{"formula": "ferroelectric orthorhombic hafnium oxide", "case": "hafnium vacancy, net magnetization 1 μB (q = -1), 0 μB (q = -2)", "xc": "DFT-HSE06", "ΔQ in the one-dimensional configuration coordinate diagram (-1/-2) [amu^½ Å]": 2.98, "largest atom displacement on changing charge state, -1/-2 [Å]": 0.24}
{"formula": "alpha-quartz SiO2", "sg": "P3221", "case": "interstitial Au, net spin 1 μB at charge 0 and 0 μB at charge -1, in a metastable form at charge 0", "xc": "DD-r2SCAN", "remark": "one charge is never the lowest (negative U)", "ΔQ in the one-dimensional configuration coordinate diagram (0/-1) [amu^½ Å]": 3.14, "largest atom displacement on changing charge state, 0/-1 [Å]": 0.23}
{"formula": "β-silicon nitride", "sg": "P63/m, No. 176", "case": "phosphorus substituting for nitrogen, 3-fold Si-coordinated N site, mean distance 1.74 Å, total magnetic moment 1 μB for q = -1 and 0 μB for q = -2, metastable configuration for q = -1", "xc": "HISS", "remark": "one charge is never the lowest (negative U)", "ΔQ in the one-dimensional configuration coordinate diagram (-1/-2) [amu^½ Å]": 2.21, "largest atom displacement on changing charge state, -1/-2 [Å]": 0.36}
{"formula": "4H-silicon carbide", "case": "palladium substituting for silicon, at a hexagonal (h) Si lattice site, total spin moment 2 μB in the 0 charge state and 3 μB in the -1 charge state", "xc": "HISS", "ΔQ in the one-dimensional configuration coordinate diagram (0/-1) [amu^½ Å]": 0.67, "largest atom displacement on changing charge state, 0/-1 [Å]": 0.09}
{"formula": "diamond cubic Si", "sg": "Fd-3m", "case": "interstitial Au, net spin 0 μB at charge +1 and 1 μB at charge 0", "xc": "DFT-HSE06", "remark": "one charge is never the lowest (negative U)", "ΔQ in the one-dimensional configuration coordinate diagram (+1/0) [amu^½ Å]": 16.43, "largest atom displacement on changing charge state, +1/0 [Å]": 1.14}
{"formula": "corundum (alumina)", "case": "osmium substituting for aluminum, net magnetization 3 μB (q = +2), 2 μB (q = +1)", "xc": "DFT-HSE06", "ΔQ in the one-dimensional configuration coordinate diagram (+2/+1) [amu^½ Å]": 0.96, "largest atom displacement on changing charge state, +2/+1 [Å]": 0.08}